Calculated properties

DFT-PBEsol predicts that a Pt(Ni) center in InNi3 (P63/mmc) (on 1 of 18 sublattice sites) has a density of states within about 0.4 eV of the Fermi energy of 1.144 states/eV per atom, a spin polarization near EF of -19.07 % and a highest spin magnetic moment among all atomic sites of 0.210 μ_B.